| formula | space group | method | remark | mixing enthalpy with respect to Pm-3m Fe₃Pt and Pm-3m Cu₃Pt [meV/atom] |
|---|---|---|---|---|
| FeCu₂Pt | P4/mmm | LDA | doubtful: it includes the strain energy of another functional's geometry | 98.31 |
| Fe2CuPt | P4/mmm | r2SCAN | doubtful: the cell and its end members may not have kept one structure | -9.480 |